1. Ba2As3P3 (space group Cm): rVV10 (remark: doubtful: it includes the strain energy of another functional's geometry) formation energy -0.63 eV/atom
2. BaPb2C2O6F2 (space group R-3m), two-dimensional crystal, number of layers: 1: DFT (PBEsol) (remark: doubtful: it includes the strain energy of another functional's geometry) formation energy -2.04 eV/atom
3. ZnGa2Se4 (space group Fd-3m): vdW-DF formation energy -0.50 eV/atom
4. Ti2Sn3Se10 (space group C2/m): MACE-MPA-0 (machine-learned potential) (remark: doubtful: it includes the strain energy of another functional's geometry) formation energy -0.60 eV/atom
5. InAl5 (space group P4/mmm): SevenNet-0 (machine-learned potential) formation energy 0.06 eV/atom
6. La2Zn4Ge2CN (space group C2/m): AM05 formation energy -0.31 eV/atom
7. NaLiMnI4 (space group I-4): DFT-LDA (remark: doubtful: it includes the strain energy of another functional's geometry) formation energy -1.00 eV/atom
8. Hf3AlN (space group Cmcm): MS-PBEl formation energy -0.93 eV/atom
9. Cs5CuBi2 (space group R-3m): HSE06 hybrid DFT formation energy -0.36 eV/atom
10. LaRh6Sn4 (space group P-6m2): r2SCAN-L (remark: doubtful: it includes the strain energy of another functional's geometry) formation energy -0.55 eV/atom
11. Ni2Al2Se5 (space group P-3m1): DFT-LDA (remark: not the ground state; doubtful: it includes the strain energy of another functional's geometry) formation energy -0.52 eV/atom
12. Mo3IrPt2 (space group P2/m): DFT-LDA (remark: doubtful: it includes the strain energy of another functional's geometry) formation energy -0.37 eV/atom
13. InGa3Al4SbAs7 (space group P1): DFT-LDA (remark: doubtful: it includes the strain energy of another functional's geometry) formation energy -0.34 eV/atom
14. Sr2AsCl (space group R-3m): r2SCAN meta-GGA formation energy -1.97 eV/atom
15. Rh2Pt3 (space group I4/mmm): AM05 (remark: doubtful: it includes the strain energy of another functional's geometry) formation energy 0.00 eV/atom
16. Hf2ZrN4 (space group Cmcm): r2SCAN meta-GGA formation energy -1.95 eV/atom